First-principles data

* ZrN (100) surface, bare before adsorption, with 2.4 × 10¹⁴ I atoms/cm² adsorbed, lateral cell area of 0.84 nm²: r2SCAN+rVV10 mean Bader charge (added I bonded to 2 Zr) -0.68 e, mean I-Zr bond length (added I bonded to 2 Zr) 3.139 Å
* clean Ru(101̄0) surface after uptake of 1.1 I atoms/nm², lateral cell area of 0.92 nm²: r2SCAN+rVV10 (remark: r2SCAN+rVV10's magnetism here may be an artefact) mean Bader charge (added I bonded to 2 Ru) -0.24 e, mean I-Ru bond length (added I bonded to 2 Ru) 2.675 Å
* diamond(111), with one H on each top C atom, after replacing 9.1 H per nm² by Cl, lateral cell area of 0.88 nm²: r2SCAN+rVV10 mean Bader charge (added Cl bonded to 1 C) -0.25 e, mean Cl-C bond length (added Cl bonded to 1 C) 1.840 Å
* GaN(101̄0) with one OH on each top Ga and one H on each top N, after adsorption of 1.0 HCl per nm², lateral cell area of 0.99 nm²: r2SCAN+rVV10 (remark: a rebuilt layer, which a real surface needn't reach) mean Bader charge (added Cl bonded to 1 Ga) -0.64 e, mean Cl-Ga bond length (added Cl bonded to 1 Ga) 2.189 Å